compound, space group, case, theory, remark, result
"cleavage of hydrogen from surface-bound CHNH₂, with CHNH and H both staying adsorbed, on Al₃Ta(110) terminated by aluminum", -, -, rev-vdW-DF2, not checked against measurements, reaction energy at infinite separation of the adsorbed species 0.21 eV
α-cristobalite SiO2(101) with 4.9 single silanols per nm², -, "C atom (in C2H7OSi; bonded to 3 H and Si; one of 2 alike) of the adsorbed product of the step O-SiMe2(NMe2)* + H2O → O-SiMe2(OH)* + HNMe2 (earlier: SiMe2(NMe2)2 binds at O-H and loses NMe2 as HNMe2), coverage 0.61 per nm²", r2SCAN+rVV10, the product may have lower forms, bonded C–H distance 1.09 Å; bonded C–Si distance 1.85 Å; vertical position with respect to the top non-H surface atom prior to adsorption 2.4 Å
wurtzite ZnO with Na on 16.7% of the cation sites and Al on 16.7% of the cation sites, -, "stress-free, one quasi-random Zn32Na8Al8O48 cell", r2SCAN+rVV10, not checked against measurements, piezoelectrically stiffened longitudinal sound velocity along the c axis 6.20 km/s
CH₃CHCH* → CH₂CHCH* + H* on Al/Ni-terminated NiAl(110), -, -, harmonic transition-state theory on optB88-vdW//rev-vdW-DF2, the same calculation in rev-vdW-DF2 missed its lab check on barriers, "200 °C forward rate constant, log10(k/s⁻¹) -0.6; 300 °C forward rate constant, log10(k/s⁻¹) 1.7; 400 °C forward rate constant, log10(k/s⁻¹) 3.3; base-10 logarithm of the per-site reverse rate constant in s⁻¹ at 300 °C and unit coverages 4.1"
otherwise H-covered Si(110), -, "reaction AsCl3(g) → AsCl2* + Cl* (dissociative adsorption) at two bonded surface atoms (bare Si and bare Si), 1.25 nm² cell", HSE06-D3(BJ)//r2SCAN+rVV10 with a ωB97M-V cluster correction, not checked against measurements, adsorption energy before reaction (negative if bound) -0.50 eV; reaction energy relative to the separated reactants -3.31 eV
"one Al atom on suspended single-layer h-BN with a 21.8° tilt GB made of 5-7 rings, N-N bonded", -, -, r2SCAN+rVV10, "this method missed its lab check; the highest hop lies on one face, not in the crossing", "saddle-point energy for permeation relative to the free atom 0.03 eV; transition-state energy for passing through the sheet, relative to bulk Al 3.76 eV; energy relative to an adatom on the pristine sheet at the transition state for passing through 0.33 eV"
bare W(110), -, "intact adsorbed imidazole, coverage 0.88 per nm²", r2SCAN on r2SCAN+rVV10 geometries, -, WF after adsorption 3.97 eV
clean (1̄11)-oriented slab of monoclinic HfO₂, -, "ligand transfer O* + TiF4 → O-TiF3* + F*, which hands F to a top Hf atom (originally bonded to 6 O), 1.31 nm² surface cell", r2SCAN+rVV10, -, "fluorine-hafnium distance in the transition-state geometry, for the bond that forms 1.97 Å; titanium-oxygen distance in the transition-state geometry, for the bond that forms 1.79 Å; Ti-F separation at the saddle point (bond broken in the reaction) 2.61 Å; ν_imag of the transition state (lower bound) 77 cm⁻¹"
a-GaZnO (Ga:Zn = 5:1), -, "O atom (neighbours Ga at 1.85 Å (which has 3 O), Ga at 1.91 Å (5 O), Zn at 1.95 Å (4 O); 2.86 Å from the defect) at an O vacancy (charge +1; the missing O was bonded to 3 Ga; nearest metals Ga at 1.7 Å, Ga at 1.8 Å, Ga at 2.3 Å, Ga at 3.4 Å and Ga at 3.4 Å)", HSE06 on r2SCAN geometries, a learned potential made the glass; this form is never the stable one in HSE06, s contribution to the local spin moment in the PAW sphere 0.007 electrons; p-orbital spin population in the atom's PAW sphere 0.067 electrons
bilayer of WSSe (Se-W-S from the bottom) on MoSSe (S-Mo-Se from the bottom) in AbA BcB stacking, -, "anion positions in capital letters, lowest plane first, strained to remove the lattice mismatch", rev-vdW-DF2, not checked against measurements, Ev vs. top-surface vacuum level -5.956 eV; CB edge position vs. top vacuum level -4.654 eV
atomic O on the Ni-terminated δ-Ni2Si(100) surface, -, "axes b < a < c, the most weakly bound atom of an adsorbed layer of 9.6 O atoms/nm² (5 per cell), with the others left on the surface, most stable site", rev-vdW-DF2, "metastable, as a structure with another adatom moved lies lower", largest O-induced displacement of a host atom (all O atoms in the cell combined) 0.57 Å; substrate distortion energy E_dist per cell from all oxygen atoms combined 1.53 eV
InGaZnO₄ in the amorphous phase, -, "O atom (bonded to 1 Ga and 2 Zn; 2.74 Å from the defect) at an O vacancy holding one H (charge -1; as H on metal; the missing O was bonded to 1 In, 1 Ga and 1 Zn; nearest metals Ga at 1.8 Å, Zn at 2.1 Å, In at 2.6 Å, Zn at 2.7 Å and Zn at 3.3 Å)", r2SCAN, "such values missed their lab check; a learned potential made the glass; it may ionize in a larger cell; metals trap two of the electrons, and in HSE06 such forms are almost never as stable as charge +1; includes a lasting rearrangement of the glass", ¹⁷O quadrupolar coupling constant C_Q 2.91 MHz; quadrupole asymmetry parameter η 0.78
the gas-phase reaction [AlMe2(NMe2)]2 → 2 AlMe2(NMe2), -, -, PBE0-D3(BJ), not checked against measurements, "heat of dissociation at 298 K 229.7 kJ mol⁻¹; reaction entropy ΔSr (298 K, 1 bar) 227 J/(mol K)"
zirconium trialuminide, Pm3̄m, Zr_Al-V_Al pair, r2SCAN, this method missed its lab check on diffusion in compounds, "migration energy barrier 1.00 eV; diffusion activation energy Q, E_f + Em, stoichiometric composition at 300 °C 2.77 eV"
the gas-phase ion-pair formation e⁻ + C2F3I → CFI⁺ + CF2⁻ + e⁻, -, parent molecule: trifluoroiodoethylene, r2SCAN-D4//ωB97X-D3(BJ), not checked against measurements, thermochemical threshold at 0 K 12.52 eV
bare (110)-oriented molybdenum surface, -, "ordered monolayer of the carboxylic acid C11H5F17O2 (R-COOH → RCOO* + ½ H2, R = 1H,1H,2H,2H-perfluorodecyl), areal density 3.58 nm⁻², 1-molecule supercell", rev-vdW-DF2, not checked against measurements, work function of the bare surface 4.86 eV
gaseous Ir(SiH3)(CO)2, -, name: dicarbonyl(silyl)iridium, binary-encounter-Bethe (BEB) theory on Hartree-Fock orbitals with an ωB97M-V threshold, not checked against measurements; Hartree-Fock's electronic state may differ from DFT's, maximum total ionisation cross section by electron impact 15.4 Å²; position of the maximum in the electron ionisation cross-section 77 eV
vacuum-separated ZrO₂ (111) slab containing 2 cation planes and constructed from the non-centrosymmetric orthorhombic structure (space group Pca2_1), -, "P along c, adsorption of 1 OH⁻ on the P+ surface and 1 H⁺ on the P− surface per 46 Å²", r2SCAN+rVV10, not checked against measurements, mean cation Bader charge QB in cation layer 1 from the positively polarised surface 2.66 e; mean cation Bader charge QB in cation layer 2 from the positively polarised surface 2.65 e
aluminum nitride, -, "chromium substituting for aluminum, ground-state configuration in each charge state", DD-r2SCAN, not checked against measurements, "defect relaxation volume for q = 0 2.9 Å3; formation energy sensitivity to equibiaxial tensile strain in the (001) plane for the defect with charge 0, ∂E_form/∂ε -116 meV/%; dE_f/dε for uniaxial stress ∥ [100] (ε > 0 in tension, q = 0, min. over orientations) -70 meV/%; rate of change of the formation energy with uniaxial-stress tensile strain along [100], q = 0, highest value over orientations -27 meV/%"
amorphous Al₂O₃ with 7.2 OH/nm², -, "isopropoxodimethylaluminium adsorbed on a full inhibitor layer of bis(dimethylamino)dimethylsilane (bound by SiMe2(NMe2)2 + H* → SiC4H12N* + C2H7N; 1.8 per nm²), less one molecule per cell,, 1.11 nm² supercell", HSE06-D3(BJ)//r2SCAN+rVV10, not checked against measurements; one patch of a glass that a learned potential made; the slab has a lower form, "adsorption energy for molecular (undissociated) adsorption, negative if favorable -2.54 eV"
removal of one fluorine atom from an isolated SnFI₃ molecule to leave SnI₃, -, -, PBE0-D3(BJ)//ωB97X-D3(BJ), not checked against measurements, BDE(0 K) 4.27 eV
Rh₂Si, Pnma, "random substitution of rhodium by silicon, concentration 9% on the rhodium sublattice, 6.2 per 100 sites overall", PBEsol, the perfect host distorts too, "RMS atomic displacement from lattice sites 0.23 Å; largest principal strain against the perfect crystal at equal volume (in any cell, uncertain by up to 2 points) 2.5 %"
CaSi, Cmcm, "randomly placed Si vacancies, 6.2 per 100 lattice sites, or 12% of the Si sites", LDA on PBEsol geometries, -, N(EF) 0.47 states/(eV atom)
the reaction Ta(CH3O)3(NH)* → Ta(CH3OH)(CH3O)2N* on N-terminated ε-TaN(10-11), -, -, optB88-vdW//rev-vdW-DF2, this method puts whole depositions too far uphill, reaction energy at infinite separation of the adsorbed species 0.83 eV